DFT results

formula & space group & system & functional & result \\
\hline
Nb3Ru4In & R-3m & - & PBEsol & density of states within about 0.4 eV of the Fermi energy 0.995 states/eV per atom \\
Rb2NaMnO4 & P21/m & N_O center (site 1 of 3), 1 in 16 & r2SCAN & ΔE_sub 3.75 eV \\